Calculated properties

InGa3As4 (P-43m), electrons / r2SCAN+SOC (remark: The undoped crystal's own electrons and holes change the coefficient by 10 μV/K or more up to 10¹⁸ per cm³ at 900 K, and the second set's often at heavier doping and lower temperature too. Those values hang on the gap, and on giving electrons and holes the same relaxation time. r2SCAN usually makes a gap too narrow. HSE06 gives these bands a gap of 0.89 eV) / S (900 K, doping 1e+18 cm⁻³): -247 uV/K / S (900 K, doping 1e+19 cm⁻³): -135 uV/K